Calculated properties

crystal & case & functional & remark & log10(r$_{net}$ / s⁻¹) per site at 150 °C, competing reactions neglected & log10(r$_{net}$ / s⁻¹) per site at 250 °C, competing reactions neglected & log10(r$_{net}$ / s⁻¹) per site at 350 °C, competing reactions neglected & log10(r$_{net}$ / s⁻¹) per site at 450 °C, competing reactions neglected \\
\hline
β-Si3N4(0001) with 6.0 OH and 6.0 NH per nm² & reaction O-H* + Hf(MeCp)2Me2 → O-Hf(MeCp)Me2* + MeCpH (Hf(MeCp)2Me2 = dimethylbis(methylcyclopentadienyl)hafnium), 1.50 nm² cell, gas at 10 Pa & transition-state theory on r2SCAN+rVV10 & this method missed its lab check on sticking probabilities; a lower path may exist; the slab has a lower form; with estimated vibrations & -13.5 & -11.2 & -9.7 & -8.6 \\